{"formula": "PbSnBa2O6", "sg": "I4/m", "xc": "GGA-PBE", "remark": "doubtful: the cell and its end members may not have kept one structure", "energy relative to the composition-weighted average of BaPbO3 and BaSnO3 in their I4/mcm forms [meV per atom]": 5.069}